First-principles data

| Compound | Symmetry | Method | Result |
|---|---|---|---|
| Rb3Nb2S11 | P21/c | r2SCAN with spin–orbit coupling | bandgap (r2SCAN, SOC included) 1.71 eV |
| Sr₂NiAg intermetallic | Amm2 | r2SCAN | reflectance at 450 nm 54 %; reflectance at 550 nm 55 %; reflectance at 633 nm 54 %; reflectance at 650 nm 55 % |